First-principles data

formula	system	functional	remark	ε∞ (mean)
HfO₂ in the polar orthorhombic Pca2_1 structure with N substituted on 3.12% and H on 3.12% of the anion sites	fully relaxed Hf₃₂O₆₀N₂H₂ supercell	r2SCAN meta-GGA	not checked against measurements	4.82
La,P-codoped polar orthorhombic HfO₂ (Pca2₁) with 3.12% La and 3.12% P on the cation sites	zero external stress, random alloy modelled by one Hf₃₀LaPO₆₄ SQS	DFT (PBEsol)	not checked against measurements	5.06
HfO₂ in the tetragonal P42/nmc phase with 3.12% anion-site C substitution and compensating vacancies on 3.12% of the O sites	fully relaxed Hf₃₂C₂O₆₀ supercell	r2SCAN+rVV10	not checked against measurements; the tetragonal cell is distorted, and is tetragonal only on average	4.99
P21/c monoclinic phase of ZrO₂ with Ho dopants at 12.5% of cation sites and charge-neutralizing O vacancies at 3.12% of sites	zero external stress, random alloy modelled by one Zr₂₈Ho₄O₆₂ SQS	r2SCAN meta-GGA	not checked against measurements	4.70